Calculated properties

| crystal | space group | case | method | density of electronic states g(E) within roughly 0.2 eV on either side of the Fermi level [states/eV per atom] |
|---|---|---|---|---|
| Ta₂WMo₃ | Amm2 | under +6.75% shear between [001] and [100] | r2SCAN+rVV10 | 0.491 |